First-principles data

Q: What does HSE06 on r2SCAN geometries give for Mg on Ga's site at the Ga core of the 30° Shockley partial in GaAs in F-43m (Burgers vector 1/6⟨112⟩, line along ⟨110⟩, glide plane (111), core structure: glide set, with its core atoms paired along the line, one defect per 16.0 Å of line) (remark: not checked against measurements; includes the potential of a charged line, which depends on the cell)?
A: The Fermi level above the bulk VBM at which the defect at the core changes between charge states +1 and -1 is 0.67 eV.